With SevenNet-l3i5 (machine-learned potential), we obtain for ZrVWC2 [R3m] an elastic constant C44 of 107.5 GPa, a Poisson's ratio (Hill average) of 0.312, a longitudinal speed of sound in a polycrystal of 6.093 km/s, a transverse speed of sound in a polycrystal of 3.185 km/s and an elastic Debye temperature of 457.3 K.

With PET-OMAD-S (machine-learned potential), we obtain for Be₅Zr intermetallic [P6/mmm, no. 191] an elastic constant C44 of 145.6 GPa, a Poisson's ratio (Hill average) of 0.165, a longitudinal speed of sound in a polycrystal of 8.136 km/s, a transverse speed of sound in a polycrystal of 5.156 km/s and an elastic Debye temperature of 777.4 K.

With PET-OMat-S (machine-learned potential), we obtain for Cu5Zn2 [R-3m] an elastic constant C44 of 36.73 GPa.

With PET-OMat-S+D3(BJ) (machine-learned potential), we obtain for Ga₂TeSe [P3m1, no. 156] an elastic constant C44 of 10.58 GPa and a Poisson's ratio (Hill average) of 0.246.